Formula, Case, Method, Remark, Result
a-SiO2 with an OH site density of 4.1 sites/nm², "reaction O-H* + AlHMe2 → O-AlHMe* + CH4 (AlHMe2 = hydridodimethylaluminium) at a full inhibitor layer of (dimethylamino)trimethylsilane (bound by SiMe3(NMe2) + H* → SiC3H9* + C2H7N; 2.8 per nm²), less one molecule per cell,, A = 1.45 nm², P = 10 Pa", transition-state theory on r²SCAN+rVV10, not checked against measurements; one patch of a glass that a learned potential made; the slab has a lower form; with estimated vibrations, "log10 of the net rate per site in s⁻¹, ignoring competing reactions (150 °C) 2.5; log10 of the net rate per site in s⁻¹, ignoring competing reactions (250 °C) 1.7; log10 of the net rate per site in s⁻¹, ignoring competing reactions (350 °C) 1.2"
clean ruthenium (0001) surface, "reaction Ru(tmm)(CO)3 → Ru(tmm)(CO)2* + CO* (Ru(tmm)(CO)3 = tricarbonyl(trimethylenemethane)ruthenium) at a full inhibitor layer of FC6H4NH2 (bound by FC6H4NH2 → C6H5NF* + ½ H2; 2.5 per nm²), less one molecule per cell,, A = 1.57 nm², P = 10 Pa", transition-state theory on r²SCAN+rVV10, "not checked against measurements; from a constrained structure, not a true saddle; the top may be a constrained point on the way into the layer; with estimated vibrations", "log10 of the net rate per site in s⁻¹, ignoring competing reactions (150 °C) 2.6; log10 of the net rate per site in s⁻¹, ignoring competing reactions (250 °C) 1.9; log10 of the net rate per site in s⁻¹, ignoring competing reactions (350 °C) 1.5"
a-HfO2 with an OH site density of 6.7 sites/nm², "reaction O-H* + Hf(NMe2)4 → O-Hf(NMe2)3* + HNMe2 (Hf(NMe2)4 = tetrakis(dimethylamido)hafnium) at a full inhibitor layer of butanoic acid (bound by nPrCOOH + OH* → C4H7O2* + H2O; 5.0 per nm²), less one molecule per cell,, surface cell area 1.19 nm²", ωB97M-V//r²SCAN+rVV10, "not checked against measurements; a surface atom is drawn up, over an unknown barrier; one patch of a glass that a learned potential made", reaction energy (from the separated reactants to the adsorbed products) -1.03 eV; reaction energy (from the separated reactants to the separated products) -0.36 eV
clean tungsten (110) surface, "reaction [C4H9S]* + HfCp2Me2 → Me* + [C4H9S]Hf(C5H5)2Me (HfCp2Me2 = bis(cyclopentadienyl)dimethylhafnium) at a full inhibitor layer of butanethiol (bound by BuSH → C4H9S* + ½ H2; 6.1 per nm²), less one molecule per cell,, A = 1.48 nm², P = 10 Pa", transition-state theory on optB88-vdW//r²SCAN+rVV10, "not checked against measurements; from a constrained structure, not a true saddle; the reference layer relaxed to a lower form; with estimated vibrations", log10 of the rate constant of the reaction from the adsorbed state in s⁻¹ (250 °C) -37.4